Formula & Symmetry & System & Functional & Remark & Hole trapping cross-section at 300 K, direct multiphonon mechanism, trap charge -1 before capture [cm²] \\
\hline
monoclinic HfO2 & P21/c & interstitial H, net spin 1 μB at charge 0 and 0 μB at charge -1 & DD-r2SCAN + one-dimensional multiphonon theory with HSE06 coupling & one charge is never the lowest (negative U); the host also self-traps holes; other routes probably dominate; near or past the s-wave limit, so it only shows fast capture; depends on where the coupling is taken; such values missed their lab check badly, and real capture can be far faster & 2.9e-18 \\